With r2SCAN+rVV10, we obtain for the (120) surface of Ga2SbAs [Pna21] a VBM depth below vacuum of 4.90 eV.

Calculations on the (111) surface of Sn3Ge [Pmma] with DFT-r2SCAN yield a VBM depth below vacuum of 4.54 eV.

With DFT-r2SCAN, we obtain for the (110) surface of Al2CO [Pna21] a VBM depth below vacuum of 3.70 eV.

Calculations on the (01-12) surface of Cr2(CN2)3 [R-3c] with DFT-r2SCAN yield a VBM depth below vacuum of 5.89 eV.

With DFT-r2SCAN, we obtain for ordered K0.75Li0.25Ge(0 0 1) [Pnma] a VBM depth below vacuum of 2.31 eV.

With r2SCAN+U, we obtain for Fe4Cu3NdO12(1 0 0) [Im-3] (remark: 4f levels left out) a VBM depth below vacuum of 5.60 eV.

With DFT-r2SCAN, we obtain for CdTeO2F2(1 1 0) [Cmcm] a VBM depth below vacuum of 7.41 eV.

With DFT-r2SCAN, we obtain for ordered KHg0.5Zn0.5H2(1 0 1) [I-42m] a VBM depth below vacuum of 4.68 eV.

With DFT-r2SCAN, we obtain for FeMn2S3(0 0 1) [I4/mmm] a VBM depth below vacuum of 4.41 eV.

With DFT-r2SCAN, we obtain for ScBeCH(10-10) [P6_3mc] a VBM depth below vacuum of 3.78 eV.

Calculations on Be5CaP4(0 0 1) [P2_1/c] with DFT-r2SCAN yield a VBM depth below vacuum of 4.89 eV.

Calculations on HgBaKSb(1 0 1) [P4/nmm] with DFT-r2SCAN yield a VBM depth below vacuum of 2.96 eV.